First-principles data

formula; symmetry; method; result
Tl2NpF6; No. 63; r2SCAN+U; "electrons per atom (filled shells, Np 5f) 3.6; band centre from the valence band top (filled shells, Np 5f) -0.94 eV; electrons per atom (filled shells, F 2p) 5.5; band centre from the valence band top (filled shells, F 2p) -3.52 eV"
Ca4Tl3Sn; No. 123; r²SCAN; "electrons per atom (filled shells, Tl 6s) 1.7; band centre from the Fermi level (filled shells, Tl 6s) -6.64 eV; electrons per atom (filled shells, Tl 6p) 2.6; band centre from the Fermi level (filled shells, Tl 6p) -1.55 eV; electrons per atom (filled shells, Sn 5s) 1.7; band centre from the Fermi level (filled shells, Sn 5s) -7.28 eV"
La6As5Se; C2/m; r2SCAN+rVV10; "electrons per atom (filled shells, La 5d) 1.9; electrons per atom (filled shells, La 4f) 0.2; band centre from the Fermi level (filled shells, La 4f) -2.00 eV; electrons per atom (filled shells, As 4s) 1.5; band centre from the Fermi level (filled shells, As 4s) -10.24 eV; electrons per atom (filled shells, As 4p) 3.8"
Ti3VIn2C2; No. 156; r²SCAN; "electrons per atom (filled shells, Ti 3d) 2.8; band centre from the Fermi level (filled shells, Ti 3d) -2.38 eV; electrons per atom (filled shells, V 3d) 3.8; band centre from the Fermi level (filled shells, V 3d) -2.31 eV; electrons per atom (filled shells, In 5s) 1.2; band centre from the Fermi level (filled shells, In 5s) -5.65 eV"
AgIn5Sn; C2/c; r²SCAN; "electrons per atom (filled shells, Ag 4d) 9.8; band centre from the Fermi level (filled shells, Ag 4d) -5.25 eV; electrons per atom (filled shells, In 5s) 1.3; band centre from the Fermi level (filled shells, In 5s) -4.83 eV; electrons per atom (filled shells, In 5p) 1.8; band centre from the Fermi level (filled shells, In 5p) -3.51 eV"
La8CoRh3; R-3m; r²SCAN; "electrons per atom (filled shells, Rh 4d) 8.3; band centre from the Fermi level (filled shells, Rh 4d) -2.82 eV"
BaTaVO6; No. 143; r²SCAN; "electrons per atom (filled shells, Ba 5p) 5.9; band centre from the valence band top (filled shells, Ba 5p) -9.92 eV; electrons per atom (filled shells, Ta 5d) 2.4; band centre from the valence band top (filled shells, Ta 5d) -3.22 eV; electrons per atom (filled shells, V 3d) 2.8; band centre from the valence band top (filled shells, V 3d) -3.36 eV"
SrYPt2As2; No. 194; r²SCAN; "electrons per atom (filled shells, As 4p) 4.0; band centre from the Fermi level (filled shells, As 4p) -3.42 eV"
Sc3Zn4Ga2; No. 12; r²SCAN; "electrons per atom (filled shells, Ga 4p) 3.2; band centre from the Fermi level (filled shells, Ga 4p) -2.63 eV"
Rb2CaZnF6; Fm-3m; r²SCAN; "electrons per atom (filled shells, Rb 4p) 6.0; band centre from the valence band top (filled shells, Rb 4p) -7.63 eV; electrons per atom (filled shells, Zn 3d) 10; band centre from the valence band top (filled shells, Zn 3d) -2.43 eV; electrons per atom (filled shells, F 2p) 5.8; band centre from the valence band top (filled shells, F 2p) -1.80 eV"
La12Ir5Pt2; No. 12; r²SCAN; "electrons per atom (filled shells, La 5d) 2.1; band centre from the Fermi level (filled shells, La 5d) -2.18 eV; electrons per atom (filled shells, La 4f) 0.2; band centre from the Fermi level (filled shells, La 4f) -2.23 eV; electrons per atom (filled shells, Ir 5d) 8.0; band centre from the Fermi level (filled shells, Ir 5d) -2.66 eV"
CaMg3Pd; No. 65; r²SCAN; "electrons per atom (filled shells, Pd 4d) 9.7; band centre from the Fermi level (filled shells, Pd 4d) -3.22 eV"
Ti3TaC2; R-3m; r²SCAN; "electrons per atom (filled shells, Ti 3d) 2.8; band centre from the Fermi level (filled shells, Ti 3d) -2.17 eV; electrons per atom (filled shells, Ta 5d) 3.9; band centre from the Fermi level (filled shells, Ta 5d) -2.90 eV; electrons per atom (filled shells, C 2p) 3.3; band centre from the Fermi level (filled shells, C 2p) -4.03 eV"
LaGaOSe2; No. 29; r²SCAN; "electrons per atom (filled shells, Ga 4p) 1.4; band centre from the valence band top (filled shells, Ga 4p) -3.71 eV; electrons per atom (filled shells, O 2p) 4.7; band centre from the valence band top (filled shells, O 2p) -2.43 eV; electrons per atom (filled shells, Se 4p) 4.5; band centre from the valence band top (filled shells, Se 4p) -2.14 eV"
Sr2ZnH6; No. 164; r²SCAN; "electrons per atom (filled shells, Zn 3d) 10; band centre from the valence band top (filled shells, Zn 3d) -6.79 eV; electrons per atom (filled shells, H 1s) 1.6; band centre from the valence band top (filled shells, H 1s) -3.34 eV"
La5Mn2B6; R-3m; r²SCAN; "electrons per atom (filled shells, La 5d) 2.3; band centre from the Fermi level (filled shells, La 5d) -1.64 eV; electrons per atom (filled shells, La 4f) 0.2; band centre from the Fermi level (filled shells, La 4f) -1.36 eV; electrons per atom (filled shells, Mn 3d) 5.6; band centre from the Fermi level (filled shells, Mn 3d) -2.47 eV"
K4P2Se6·4H2O; No. 64; r²SCAN; "electrons per atom (filled shells, O 2p) 5.0; band centre from the valence band top (filled shells, O 2p) -5.33 eV; electrons per atom (filled shells, Se 4p) 4.6; band centre from the valence band top (filled shells, Se 4p) -1.44 eV"
TlH2I3; No. 15; r2SCAN+rVV10; "electrons per atom (filled shells, Tl 6s) 2.0; band centre from the valence band top (filled shells, Tl 6s) -4.11 eV; electrons per atom (filled shells, Tl 6p) 0.9; electrons per atom (filled shells, H 1s) 0.7; band centre from the valence band top (filled shells, H 1s) -4.72 eV; electrons per atom (filled shells, I 5p) 5.2"
Ti2TaGe2; P4/mbm; r²SCAN; "electrons per atom (filled shells, Ge 4p) 3.0; band centre from the Fermi level (filled shells, Ge 4p) -3.58 eV"
HfMn10Si2; No. 63; r²SCAN; "electrons per atom (filled shells, Hf 5d) 3.2; band centre from the Fermi level (filled shells, Hf 5d) -2.29 eV; electrons per atom (filled shells, Mn 3d) 5.7; band centre from the Fermi level (filled shells, Mn 3d) -2.83 eV; electrons per atom (filled shells, Si 3p) 3.4; band centre from the Fermi level (filled shells, Si 3p) -4.22 eV"
SrScCu2; P4/mmm; r²SCAN; "electrons per atom (filled shells, Sc 3d) 2.0; band centre from the Fermi level (filled shells, Sc 3d) -1.79 eV; electrons per atom (filled shells, Cu 3d) 9.8; band centre from the Fermi level (filled shells, Cu 3d) -3.14 eV"
C10H12N2O2S; No. 2; r2SCAN+rVV10; "electrons per atom (filled shells, N 2p) 3.7; band centre from the valence band top (filled shells, N 2p) -6.18 eV; electrons per atom (filled shells, S 3p) 4.4; band centre from the valence band top (filled shells, S 3p) -1.14 eV"
Y3Mg3Ni2; C2/m; r²SCAN; "electrons per atom (filled shells, Y 4d) 2.4; band centre from the Fermi level (filled shells, Y 4d) -1.48 eV; electrons per atom (filled shells, Ni 3d) 9.0; band centre from the Fermi level (filled shells, Ni 3d) -1.83 eV"
K3CaZn2F9; No. 164; r²SCAN; "electrons per atom (filled shells, K 3p) 6.0; band centre from the valence band top (filled shells, K 3p) -10.86 eV; electrons per atom (filled shells, Zn 3d) 10; band centre from the valence band top (filled shells, Zn 3d) -2.84 eV; electrons per atom (filled shells, F 2p) 5.8; band centre from the valence band top (filled shells, F 2p) -2.31 eV"